Computed values

zinc-blende AlN / DFT-PBEsol / Poisson's ratio (Hill average) 0.254 / Vickers hardness (empirical estimate) 17.71 GPa / longitudinal speed of sound in a polycrystal 10.49 km/s / transverse speed of sound in a polycrystal 6.029 km/s / elastic Debye temperature 909.0 K [experiment: AlN (P63mc): Poisson's ratio 0.237 (ceramic, sintered, 4-6 um grains, 1-2% voids), Knoop hardness 1200 kgf/mm², or 11.77 GPa (ceramic, 100 g load), longitudinal speed of sound 10.72 km/s (ceramic, hot pressed, 1% porosity), transverse speed of sound 6280 m/s (ceramic); AlN (wurtzite, P63mc): Debye temperature 950 K (0 K, calorimetric)]